First-principles data

We ran GGA-PBEsol on Co₄Ga₃Ge (space group P4/mmm, No. 123) (+1% uniaxial strain along [110], other dimensions held) and found that its magnetic moment is 0.19 μB/atom.
We ran WC on La₂RhAu (space group R3m, No. 160) and found that its formation energy per atom is -0.63 eV/atom.